DFT results

| compound | symmetry | system | functional | remark | result |
|---|---|---|---|---|---|
| MoNbW2(110) surface | F-43m | 6.7 Å thick | r²SCAN | - | density of states N(E) averaged over approximately E_F ± 0.2 eV 0.977 states/eV per atom |
| CPRu2Y(100) surface | Cmcm | 3.7 Å thick | GGA-PBEsol | - | density of states N(E) averaged over approximately E_F ± 0.2 eV 0.524 states/eV per atom |
| Ni2CuAl2 | R3m | (11-20) surface, 8.0 Å film | HSE | - | density of states N(E) averaged over approximately E_F ± 0.2 eV 0.343 states/eV per atom |
| PdPt2Sr6 | - | thin film exposing the (10-10) face, with a thickness of about 13 Å, orientation given in the ordered crystal's own axes | r²SCAN | doubtful | density of states N(E) averaged over approximately E_F ± 0.2 eV 0.415 states/eV per atom |
| Fe2Pt4Ni3 | C2/m | (100) surface, 7.8 Å film | GGA-PBEsol | - | density of states N(E) averaged over approximately E_F ± 0.2 eV 1.006 states/eV per atom; spin polarisation near the Fermi level -43.58 %; max. atomic spin moment m_s 3.215 μB |
| ScZn2Zr | - | thin film exposing the (010) face, approx. thickness: 14 Å, orientation: {110} (parent cubic basis) | GGA-PBEsol | - | density of states N(E) averaged over approximately E_F ± 0.2 eV 0.914 states/eV per atom |
| C3NTi2V2(11-20) surface | R-3m | 4.4 Å thick | r²SCAN | - | density of states N(E) averaged over approximately E_F ± 0.2 eV 0.496 states/eV per atom |
| GaHf2Nb(110) surface | P4/mmm | 12.1 Å thick | HSE | - | density of states N(E) averaged over approximately E_F ± 0.2 eV 0.805 states/eV per atom |
| BiIn4(010) surface | C2/m | 9.4 Å thick | GGA-PBEsol | - | density of states N(E) averaged over approximately E_F ± 0.2 eV 0.511 states/eV per atom |
| Al6Ge2Rh(10-10) surface | P-62m | 11.6 Å thick | r²SCAN+SOC | - | density of states N(E) averaged over approximately E_F ± 0.2 eV 0.284 states/eV per atom |
| beta-WB | Cmcm | (100) surface, 4.7 Å film | r²SCAN | - | density of states N(E) averaged over approximately E_F ± 0.2 eV 0.619 states/eV per atom |
| IrB3 | P63/mmc | (11-20) surface, 7.3 Å film | r²SCAN+SOC | - | density of states N(E) averaged over approximately E_F ± 0.2 eV 0.388 states/eV per atom |
| Ni9W4(10-11) surface | R-3m | 7.9 Å thick | HSE | - | density of states N(E) averaged over approximately E_F ± 0.2 eV 0.695 states/eV per atom |
| LuCu2Si2 | I4/mmm | (100) surface, 3.9 Å film | r²SCAN | - | density of states N(E) averaged over approximately E_F ± 0.2 eV 0.266 states/eV per atom |
| B6MoZr2 | P6/mmm | - | GGA-PBEsol | - | density of states N(E) averaged over approximately E_F ± 0.2 eV 0.432 states/eV per atom; polycrystalline shear modulus in the Voigt-Reuss-Hill approximation 194.3 GPa; Young's modulus (Voigt–Reuss–Hill average) 469.4 GPa; C11 571.6 GPa; C12 68.75 GPa; C13 198.6 GPa |
| InPt2Sr2(100) surface | C2/c | 19.9 Å thick | r²SCAN | - | density of states N(E) averaged over approximately E_F ± 0.2 eV 0.443 states/eV per atom |